First-principles data

G0W0@r2SCAN predicts that MgTi3N4 in Cmmm has a lifetime of electrons at 2 eV by G0W0 of 2.6 fs, an inelastic mean free path of electrons at 2 eV by G0W0 of 0.5 nm, an inelastic mean free path of electrons at 5 eV by G0W0 of 0.335 nm, a lifetime of holes at 2 eV by G0W0 of 9.2 fs and an inelastic mean free path of holes at 2 eV by G0W0 of 3.9 nm.

G0W0@r2SCAN predicts that Ni3Te4 in C2/m has a lifetime of electrons at 2 eV by G0W0 of 2.8 fs, an inelastic mean free path of electrons at 2 eV by G0W0 of 1.0 nm, an inelastic mean free path of electrons at 5 eV by G0W0 of 2.1 nm, a lifetime of holes at 2 eV by G0W0 of 4.5 fs and an inelastic mean free path of holes at 2 eV by G0W0 of 0.4 nm.

G0W0@r2SCAN gives BaIrSi in P4/nmm a lifetime of electrons at 2 eV by G0W0 of 3.5 fs, an inelastic mean free path of electrons at 2 eV by G0W0 of 1.0 nm, an inelastic mean free path of electrons at 5 eV by G0W0 of 0.6 nm, a lifetime of holes at 2 eV by G0W0 of 5.5 fs and an inelastic mean free path of holes at 2 eV by G0W0 of 1.63 nm.

G0W0@r2SCAN gives FeB-type hafnium monosilicide a lifetime of electrons at 2 eV by G0W0 of 12.5 fs, an inelastic mean free path of electrons at 2 eV by G0W0 of 6.8 nm, an inelastic mean free path of electrons at 5 eV by G0W0 of 0.9 nm, a lifetime of holes at 2 eV by G0W0 of 11.5 fs and an inelastic mean free path of holes at 2 eV by G0W0 of 3.9 nm.